CO2 [R-3m, rhombohedral], at 6 GPa by HSE06+D3 => a-axis lattice constant 4.811 Å, unit cell dimension c 5.016 Å, theoretical density 2.180 g/cc, average nearest-neighbor distance 1.160 Å, smallest first-neighbour distance of carbon 1.160 Å, maximum first-shell C–neighbour separation r_max 1.160 Å [expt.: CO2 (dry ice, Pa-3) at ambient pressure: density 1560 kg/m³]
Hf6NiGe2 [P-62m], -0.5% uniaxial strain along [0001] by r²SCAN => a-axis lattice constant 7.490 Å, unit cell dimension c 3.502 Å, theoretical density 12.44 g/cc, average nearest-neighbor distance 2.731 Å, smallest first-neighbour distance of hafnium 2.564 Å, maximum first-shell Hf–neighbour separation r_max 3.502 Å
Zn2Rb2OSe2 [C2/m, monoclinic], under uniaxial strain of +2% in the [100] direction by r²SCAN => a-axis lattice constant 12.59 Å, b-axis lattice constant 4.071 Å, unit cell dimension c 7.827 Å, theoretical density 4.643 g/cc, average nearest-neighbor distance 2.372 Å, smallest first-neighbour distance of oxygen 1.901 Å
Ga4PSb3 [Cm], -1.6% biaxial strain in the (001) plane by r²SCAN => a-axis lattice constant 15.41 Å, b-axis lattice constant 4.137 Å, unit cell dimension c 7.306 Å, theoretical density 5.395 g/cc, average nearest-neighbor distance 2.499 Å, smallest first-neighbour distance of gallium 2.405 Å
Al2InAs3 [Imm2, orthorhombic], (001) in-plane biaxial strain of -1.2% by r²SCAN => a-axis lattice constant 4.057 Å, b-axis lattice constant 12.18 Å, unit cell dimension c 5.888 Å, theoretical density 4.494 g/cc, average nearest-neighbor distance 2.471 Å, smallest first-neighbour distance of arsenic 2.440 Å
BiLa3O3 [C2/m, monoclinic] by HSE06 => a-axis lattice constant 13.92 Å, b-axis lattice constant 4.140 Å, unit cell dimension c 12.39 Å, theoretical density 7.141 g/cc, average nearest-neighbor distance 2.501 Å, β (conventional cell) 118.7 degrees
InTiHf3 [Imm2, orthorhombic] by r²SCAN => a-axis lattice constant 3.257 Å, b-axis lattice constant 4.117 Å, unit cell dimension c 15.76 Å, theoretical density 10.98 g/cc, average nearest-neighbor distance 3.000 Å, smallest first-neighbour distance of indium 3.077 Å
Hf2CSb [P63/mmc, hexagonal] by r²SCAN => a-axis lattice constant 3.424 Å, unit cell dimension c 13.67 Å, theoretical density 11.75 g/cc, average nearest-neighbor distance 2.475 Å
GeSi3 [P-4m2, tetragonal], (001) in-plane biaxial strain of -1.5% by r²SCAN => a-axis lattice constant 3.826 Å, unit cell dimension c 5.545 Å, theoretical density 3.210 g/cc, average nearest-neighbor distance 2.354 Å, smallest first-neighbour distance of silicon 2.346 Å, maximum first-shell Si–neighbour separation r_max 2.378 Å
Zn2CdMgSe4 [Pmm2, orthorhombic] by r²SCAN => a-axis lattice constant 4.121 Å, b-axis lattice constant 4.125 Å, unit cell dimension c 11.79 Å, theoretical density 4.835 g/cc, average nearest-neighbor distance 2.513 Å
Zr2Si2TeSe [P4mm] by GGA-PBEsol => a-axis lattice constant 3.617 Å, unit cell dimension c 8.978 Å, theoretical density 6.294 g/cc, average nearest-neighbor distance 2.712 Å
NdCsO2 [R-3m, rhombohedral], at 4 GPa by GGA-PBEsol => a-axis lattice constant 3.561 Å, unit cell dimension c 19.95 Å, theoretical density 7.027 g/cc, average nearest-neighbor distance 2.513 Å [expt.: NdCsO2 (β-RbScO2 type, P-6m2) at ambient pressure: density 6.28 g/cm³ (powder)]